Computed values

[r²SCAN] AuAgCuPt2Ba in Cccm, no. 66, superlattice with 1/1 periodicity: mean Ag–neighbor distance (8 nearest neighbors) = 2.859 angstrom